DFT-LDA predicts that Sb at the Se position (Sb_Se) in Mo2S3Se [P-3m1] (1 out of 6) (remark: doubtful: it includes the strain energy of another functional's geometry) has a substitution energy of 2.0 eV. PBE+D3(BJ) gives Cd at the In position (Cd_In) in indium gallium sulfide (InGaS2) [P-6m2] (12.5% Cd substitution) (remark: doubtful) a net spin moment of the cell of 0.217 μB and a largest spin moment on one atom of 0.029 μB. GGA-PBE predicts that a (110) slab of Mo (approx. thickness 9 Å, Fe instead of the outermost Mo) has a work function of 4.3 eV. SCC-DFTB (tight binding) predicts that Ag (10-11) [R-3m] (4.9 Å slab) has a surface energy of 1.0 J/m². In the lab, Ag (Fm-3m) shows a mean surface energy of 1.13 J/m². GGA-PBE predicts that alpha-Ga2O3 (0001) (6.7 Å slab) (remark: doubtful: it includes the strain energy of another functional's geometry) has a surface energy of 1.0 J/m². GGA-PBEsol predicts that Se at the Te position (Se_Te) in LiSbTe2 [P-421m] (1 out of 16) has a lattice constant a of 7.281 Å, a lattice constant c of 4.333 Å, a mean distance from the doped site to its 5 nearest neighbours of 2.782 Å and a change in volume per atom of -1.257 %. r²SCAN predicts that the (11-20) surface of GaAl3As3Bi [R3m] (6.2 Å film) has an electron affinity of 4.8 eV. GGA-PBE predicts that Ge2BiSbTe5 (010) [Cm] (12.3 Å slab) has an ionization energy of 4.7 eV.